DFT results

| crystal | space group | functional | remark | formation energy per atom [eV/atom] |
|---|---|---|---|---|
| Cs2SnI6 | Fm-3m | r²SCAN+D3(BJ)-ATM | doubtful: it includes the strain energy of another functional's geometry | -1.32 |
| Hf6ZrMoN4 | #44 | WC | doubtful: it includes the strain energy of another functional's geometry | -1.25 |
| Na4TiO4 | #2 | LAK | doubtful: it includes the strain energy of another functional's geometry | -2.40 |
| ordered Sn0.125Ge0.25Si0.625 | #38 | r²SCAN | - | 0.08 |
| Li3Ga2AlO6 | #12 | SevenNet-0 (machine-learned potential) | - | -2.25 |
| La3YO6 | #156 | SevenNet-0+D3(BJ) (machine-learned potential) | - | -3.55 |
| Sc2GaN3 | #139 | BLYP | doubtful: it includes the strain energy of another functional's geometry | -1.16 |
| Sc2In3Al2N7 | #160 | r²SCAN | - | -0.92 |